PBEsol on HSE06 geometries gives a pair made of a vacant O site and Y-site Si (VO–SiY) in cubic Y<sub>2</sub>O<sub>3</sub> (charge 0, spin 1/2, on the Y site with 6 O at a mean 2.28 Å, about C1 symmetry, nucleus: Y with 5 O at 2.17 to 2.33 Å, 3.95 Å from the atom with the most spin) (remark: this charge is never the stable one; the isotropic part lacks core polarization) an isotropic ⁸⁹Y hyperfine coupling a of -24.5 MHz and an axial ⁸⁹Y hyperfine coupling b (A∥ = a + 2b) of -2.40 MHz.